Task: estimate the optB88-vdW//rev-vdW-DF2 result for adsorbed SiH2I2 → adsorbed SiHI2 + adsorbed H on Ni/Si-terminated NiSi(111) bearing 1.9 Me-amd ligands per nm² (1.54 nm² cell, Me-amd: N,N'-dimethylacetamidinate) (remark: the same calculation in rev-vdW-DF2 missed its lab check on clean surfaces' barriers; the layer rearranges into a higher form than its reference, and a lower one may exist; the search may have missed a lower arrangement of the layer; getting through the layer probably has a higher barrier; only an estimate, as no saddle converged).
Answer: reverse reaction barrier with respect to separately adsorbed products 1.54 eV and E_TS relative to the gas-phase reactant -0.47 eV

Q: What does optB88-vdW//rev-vdW-DF2 give for the HI* dissociation step to H* + I* on NiAl(110), Al/Ni termination, 7.5 I per nm² precoverage (slab cell with a surface area of 0.94 nm²) (remark: the same calculation in rev-vdW-DF2 missed its lab check on clean surfaces' barriers; the layer rearranges into a higher form than its reference, and a lower one may exist; the barrier may be too high, as the path starts above the reactants' lowest state)?
A: The reverse reaction barrier with respect to separately adsorbed products is 0.80 eV.

Q: What does RPBE//rev-vdW-DF2 give for SiH2Cl2* → SiH2Cl* + Cl* on Si-terminated IrSi(011) (b < a < c) with 5.1 F nm⁻² preadsorbed (slab cell with a surface area of 1.57 nm²) (remark: only an estimate, as no saddle converged)?
A: The reverse reaction barrier with respect to separately adsorbed products is 0.80 eV.

Task: estimate the r2SCAN+rVV10//rev-vdW-DF2 result for the reaction SiH2Cl2* → SiH2Cl* + Cl* on Ni-terminated δ-Ni2Si(100) (axes b < a < c) precovered with 5.7 Cl per nm² (slab cell with a surface area of 1.05 nm²) (remark: the same calculation in rev-vdW-DF2 missed its lab check on clean surfaces' barriers; the barrier may be too high, as the path starts above the reactants' lowest state).
Answer: reverse reaction barrier with respect to separately adsorbed products 1.08 eV, E_TS relative to the gas-phase reactant -0.78 eV and ΔΔE_TS (covered − clean, each vs. gas phase) 0.72 eV

Task: estimate the rev-vdW-DF2 result for the dissociation SiH2Cl2* → SiH2Cl* + Cl* on the mixed Ru/Si-terminated RuSi(110) surface (CsCl structure) precovered with 3.1 PF3 per nm² (slab cell with a surface area of 0.97 nm²) (remark: this method missed its lab check on clean surfaces' barriers; the barrier may be too high, as the path starts above the reactants' lowest state).
Answer: reverse reaction barrier with respect to separately adsorbed products 0.65 eV, E_TS relative to the gas-phase reactant -0.50 eV and ΔΔE_TS (covered − clean, each vs. gas phase) 0.26 eV

Task: estimate the optB88-vdW//rev-vdW-DF2 result for the reaction Ru(acac)2* → Ru(acac)* + acac* on Al-terminated RuAl(100) precovered with 7.4 Al per nm² (1.61 nm² cell, acac: acetylacetonate) (remark: the same calculation in rev-vdW-DF2 missed its lab check on clean surfaces' barriers; the surface itself rearranges).
Answer: reverse reaction barrier with respect to separately adsorbed products 1.36 eV

Q: What does RPBE//rev-vdW-DF2 give for O transfer from adsorbed HCOOH to the surface, leaving adsorbed CHOH, on Ru(0001) already bearing 1.9 MeCp ligands per square nanometer (slab cell with a surface area of 1.59 nm²) (remark: an adsorbed state may be short-lived)?
A: The reverse reaction barrier with respect to separately adsorbed products is 1.11 eV.

Q: What does optB88-vdW//rev-vdW-DF2 give for the dissociation of adsorbed SiH2I2 into adsorbed SiH2I and I on the Cl-covered, Si-terminated NiSi2(111) surface (7.8 Cl nm⁻²) (slab cell with a surface area of 1.15 nm²) (remark: the same calculation in rev-vdW-DF2 missed its lab check on clean surfaces' barriers; the surface itself rearranges; the layer rearranges into a higher form than its reference, and a lower one may exist; the barrier may be too high, as the path starts above the reactants' lowest state)?
A: The reverse reaction barrier with respect to separately adsorbed products is 0.97 eV.

Task: estimate the r2SCAN+rVV10//rev-vdW-DF2 result for H loss from SiH3CH3* to give SiH2CH3* and H* on the Si-terminated (112) facet of tetragonal-phase MoSi2 already carrying 16.9 F adatoms per nm² (slab cell with a surface area of 1.24 nm²) (remark: the same calculation in rev-vdW-DF2 missed its lab check on clean surfaces' barriers; the surface itself rearranges; the layer rearranges into a higher form than its reference, and a lower one may exist; an adsorbed state may be short-lived; the layer has a lower arrangement that the search missed; may include a further rebuilding of the surface; only an estimate, as no saddle converged).
Answer: reverse reaction barrier with respect to separately adsorbed products 1.12 eV

Task: estimate the rev-vdW-DF2 result for the reaction AlH(CH3)2* → AlH(CH3)* + CH3* on Al/Ir-terminated IrAl(110) precovered with 7.8 CH3 per nm² (slab cell with a surface area of 1.02 nm²) (remark: this method missed its lab check on clean surfaces' barriers; the surface itself rearranges; the layer rearranges into a higher form than its reference, and a lower one may exist; the saddle has no imaginary mode on a rigid slab).
Answer: reverse reaction barrier with respect to separately adsorbed products 1.34 eV

Task: estimate the RPBE//rev-vdW-DF2 result for the elementary step SiH3CH3* ⟶ CH3* + SiH3* on TaSi2(10-12) (Si termination) precovered with 3.9 N(CH3)2/nm² (slab cell with a surface area of 1.53 nm²) (remark: the surface itself rearranges; the layer rearranges into a higher form than its reference, and a lower one may exist; only an estimate, as no saddle converged).
Answer: reverse reaction barrier with respect to separately adsorbed products 2.53 eV

Task: estimate the optB88-vdW//rev-vdW-DF2 result for the reaction CH4* → CH3* + H* on Co/Si-terminated CoSi(100) precovered with 6.8 CH3 per nm² (1.17 nm² cell) (remark: the same calculation in rev-vdW-DF2 missed its lab check on clean surfaces' barriers; the layer rearranges into a higher form than its reference, and a lower one may exist).
Answer: reverse reaction barrier with respect to separately adsorbed products 0.22 eV

Task: estimate the RPBE//rev-vdW-DF2 result for the reaction HCOOH* → CHOH* + O* on Mo(110) precovered with 5.3 I per nm² (1.12 nm² cell).
Answer: reverse reaction barrier with respect to separately adsorbed products 1.01 eV and ΔΔE_TS (covered − clean, each vs. gas phase) 0.79 eV

Task: estimate the RPBE//rev-vdW-DF2 result for I abstraction from CH3CH2I* forming C2H5* and I* on Rh(111) functionalized with 1.9 acac per nm² (1.57 nm² cell, acac: acetylacetonate).
Answer: reverse reaction barrier with respect to separately adsorbed products 1.75 eV

Task: estimate the RPBE//rev-vdW-DF2 result for the reaction Si3H8* + Br* → SiH3SiH2SiH2* + HBr* on Si-terminated tetragonal WSi2(112) precovered with 6.4 Br per nm² (1.24 nm² cell) (remark: the surface itself rearranges; the layer rearranges into a lower form than its reference; the layer has a lower arrangement that the search missed; the barrier may be too high, as the path starts above the reactants' lowest state; the layer rearranges into a higher form than its reference, and a lower one may exist).
Answer: reverse reaction barrier with respect to separately adsorbed products 1.39 eV

Task: estimate the r2SCAN+rVV10//rev-vdW-DF2 result for the reaction H2* → 2 H* on Al-terminated Al3Ta(110) precovered with 17.2 Al per nm² (slab cell with a surface area of 1.4 nm²) (remark: the same calculation in rev-vdW-DF2 missed its lab check on clean surfaces' barriers).
Answer: reverse reaction barrier with respect to separately adsorbed products 1.31 eV, E_TS relative to the gas-phase reactant 1.15 eV and ΔΔE_TS (covered − clean, each vs. gas phase) 0.19 eV